At the optB88-vdW//r²SCAN+rVV10 level, the reaction HfCl4 → HfCl3* + Cl* at a full inhibitor layer of pivalic acid (bound by tBuCOOH + OH* → C5H9O2* + H2O; 3.3 per nm²) on a-HfO2 with an OH site density of 6.7 sites/nm² (cell footprint 1.19 nm²) (remark: not checked against measurements; a product has no bond to the surface, and might desorb; a surface atom is drawn up, over an unknown barrier; one patch of a glass that a learned potential made) shows a ΔEr for forming the adsorbed products from the non-interacting reactants of -0.32 eV. According to rev-vdW-DF2//r²SCAN+rVV10, the reaction F* + Hf(MeCp)2Me(OMe) → Me* + Hf(MeCp)2F(OMe) (Hf(MeCp)2Me(OMe) = methoxo(methyl)bis(methylcyclopentadienyl)hafnium) on amorphous SiO2 with 4.1 F per nm² (1.45 nm² cell) (remark: not checked against measurements; one patch of a glass that a learned potential made; the slab has a lower form) has a ΔEr for forming the adsorbed products from the non-interacting reactants of -1.30 eV, a reaction energy between isolated reactants and isolated products of -0.80 eV and a by-product desorption energy of 0.50 eV. At the optB88-vdW//r²SCAN+rVV10 level, the reaction [C3H5O]* + HfCl4 → Cl* + [C3H5O]HfCl3 at a full inhibitor layer of acetone (bound by acetone → C3H5O* + ½ H2; 4.7 per nm²) on W(110) (clean surface) (cell footprint 1.48 nm²) (remark: not checked against measurements) shows a reaction energy between isolated reactants and isolated products of 0.08 eV.